According to rSCAN, the lead silver selenide PbAg2Se2 (P-3m1, no. 164) (remark: doubtful: it includes the strain energy of another functional's geometry) has a formation energy of -0.31 eV per atom.
At the DFT (r2SCAN) level, AuIn2Ag2Sb (R-3m) shows a formation energy of -0.07 eV per atom.
According to DFT (LDA), ordered In1.5Ga0.5Te5 (Cm, no. 8) (remark: doubtful: it includes the strain energy of another functional's geometry) has a formation energy of -0.17 eV per atom.
According to mBEEF, ZrCuIn (P63mc) has a formation energy of -0.35 eV per atom.